Calculated properties

## triclinic Mg₄N₄Zr [P1̄], Al_Mg, site 2i at 0.26 0.74 0.5
HSE results
(+1/0) level relative to the valence band maximum: 2.38 eV
(+1/0) level's depth below the conduction band minimum: 0.03 eV

## chalcopyrite As₂GeZn [I4̄2d], Li_Zn
DD-RSH-CAM results
(0/−1) level relative to the valence band maximum: 0.01 eV
(0/−1) level's depth below the conduction band minimum: 1.16 eV

## monoclinic Cu₂Ga₂S₃Te [C2], Ga_Cu
HSE results
(+2/0) level relative to the valence band maximum: 0.94 eV
(+2/0) level's depth below the conduction band minimum: 0.83 eV

## hexagonal BCa₃O₃Sb [P6₃/mmc], V_Ca, site 4f at 1/3 2/3 0.61
HSE results
remark: further charges may be stable
(−1/−2) level relative to the valence band maximum: 0.71 eV
(−1/−2) level's depth below the conduction band minimum: 2.19 eV

## β-N₄Si₃, (P_Si + V_Si) complex
r²SCAN results
remark: the host may rearrange around P_Si–v_Si(+1); the host may rearrange around P_Si–v_Si(0); P_Si–v_Si can rearrange into a lower defect
(+1/0) level relative to the valence band maximum: -0.17 eV

## CaSi2O5 [P-1], P on Si's site, site 2i at 0.37 0.3 0.93
r²SCAN with HSE06 band edges results
(+1/−1) level relative to the valence band maximum: 5.29 eV
(+1/−1) level's depth below the conduction band minimum: 1.65 eV

## rutile GeO₂, (Si_Ge + V_Ge) complex
r²SCAN results
remark: Si_Ge–v_Ge can rearrange into a lower defect
(−2/−3) level relative to the valence band maximum: 0.95 eV

## orthorhombic HgS₃Zn₂ [Fdd2], V_S, site 16b at 0.02 0.42 0.62
HSE results
remark: further charges may be stable
(+2/0) level relative to the valence band maximum: 0.97 eV
(+2/0) level's depth below the conduction band minimum: 1.14 eV